Simulation summary

Calculations on Sr3Nb2CS4 [Cmcm] with DFT-r2SCAN yield a magnetic moment per atom of 0.00 μB per atom.